PET-OMAD-S (machine-learned potential) gives triclinic AgAlSe3SiTe [P1, no. 1] a bulk modulus of 36 GPa. PBEsol predicts that orthorhombic CdGa3Li2Sc6 [Immm, no. 71] has a bulk modulus of 71 GPa. HSE06 predicts that cubic RhSn2 [Fm-3m, no. 225] has a bulk modulus of 118 GPa. SevenNet-l3i5 (machine-learned potential) predicts that tetragonal CaGeRu2Si [I4mm, no. 107] has a bulk modulus of 116 GPa. PBEsol predicts that tetragonal HgMgP4PbSn [I-4, no. 82] has a bulk modulus of 59 GPa. PBEsol predicts that orthorhombic Cd2Hg2S3Se [Pmm2, no. 25] has a bulk modulus of 58 GPa. PBEsol gives triclinic GaIn3S4Te2 [P1, no. 1] a bulk modulus of 21 GPa. PBEsol gives orthorhombic AuBr3ClK2 [Amm2, no. 38] a bulk modulus of 13 GPa. PBEsol+U gives Ba2NiPdO6 [P3m1] a bulk modulus of 71 GPa. HSE06 gives trigonal C2GePb2Si [P3m1, no. 156] a bulk modulus of 50 GPa. PBEsol predicts that HgZn3S2Te2 [P3m1] has a bulk modulus of 55 GPa. HSE06 predicts that trigonal AlAs2In2Sb [P3m1, no. 156] has a bulk modulus of 56 GPa.